- a-Si3N4 with 4.3 NH2/nm² and 4.3 NH/nm², Si(NCO)4 adsorbed, 1.16 nm² cell: r2SCAN+rVV10 (remark: not checked against measurements; one patch of a glass that a learned potential made; the slab has a lower form) molecular adsorption energy (negative if bound) -0.98 eV